Simulation summary

Task: estimate the r2SCAN+rVV10 result for the reaction O-H* + O-Zr(C5H5)(NMe2)2* → (O)2Zr(C5H5)(NMe2)* + HNMe2 (later ligand exchange; following O-H* + ZrCp(NMe2)3 → O-Zr(C5H5)(NMe2)2* + HNMe2; the grafted Zr is bonded to one O of the surface) on Si(100)-(2×1):OH,H (1 OH + 1 H per dimer, all OH on one side of the row) (lateral cell size 1.18 nm²) (remark: may be largely strain).
Answer: d_Zr–O (newly formed bond, final state) 2.01 Å